{"compound": "Fe2Pd4CuPt", "space_group": "Cmmm", "method": "r2SCAN", "mean distance from Pt to its 12 nearest neighbours [Å]": 2.719}